TaMoC (tantalum molybdenum carbide) [P3m1], without spin polarization
functional: DFT (r2SCAN)
bulk modulus: 274 GPa

CuSi$_2$N$_3$ [Cmc2$_1$]
functional: DFT (r2SCAN)
bulk modulus: 141 GPa

ReOCl$_2$ [C2/m]
functional: r²SCAN+rVV10
bulk modulus: 55 GPa

Hf-Tl compound Hf$_3$Tl [R3m]
functional: DFT (r2SCAN)
bulk modulus: 103 GPa

TiBe2C2 [P-3m1]
functional: r²SCAN+rVV10
bulk modulus: 235 GPa

HgZnTe2 [I-42d]
functional: r²SCAN+rVV10
bulk modulus: 48 GPa

Ba$_5$P$_2$Br$_4$ [C2/m]
functional: DFT (r2SCAN)
bulk modulus: 18 GPa

PdPtCu [I4mm]
functional: DFT (r2SCAN)
bulk modulus: 205 GPa